BiSbTe3 in P2/m, Zr on Sb's site, an ordered alloy by DD-RSH-CAM → distance from the Zr atom to its nearest neighbour, Te (charge +1) 2.92 Å, displacement of the Zr atom from the lattice site (charge +1) 0.15 Å